DFT results

Mg₂SiSe₄ in P-3m1 | vdW-DF2 (remark: doubtful: it includes the strain energy of another functional's geometry) | formation energy: -0.9 eV/atom
AlCoF6 in R-3 | RPA@r²SCAN | formation energy: -2.9 eV/atom
zinc titanium nitride (ZnTiN₂) in P3m1 | DFT-PBEsol | formation energy: -0.9 eV/atom
WZrSiGe₃ in C2 | PET-OMat-S (machine-learned potential) | formation energy: -0.2 eV/atom
Ta2Pd4Cu3 in C2/m | DFT (LDA) (remark: doubtful: it includes the strain energy of another functional's geometry) | formation energy: -0.3 eV/atom
WPd2NiGe2 in P-4m2 | rMS-RPBEl (remark: doubtful: it includes the strain energy of another functional's geometry) | formation energy: -0.1 eV/atom
Pt4PdFe7 in P-1 | DFT-PBEsol | formation energy: -0.1 eV/atom
Nb-Cu-Co compound NbCu₂Co in P4/mmm | SCAN+rVV10 | formation energy: 0.2 eV/atom
MnInAsSe in R3m | DFT (LDA) (remark: not the ground state; doubtful: it includes the strain energy of another functional's geometry) | formation energy: 0.0 eV/atom
Fr2NiF6 in Fm-3m | DFT-r2SCAN | formation energy: -2.5 eV/atom
VMoSiC3 in P3m1 | DFT-r2SCAN | formation energy: 0.1 eV/atom
Sn4GeSi3 in Cm | LAK (remark: doubtful: it includes the strain energy of another functional's geometry) | formation energy: 0.2 eV/atom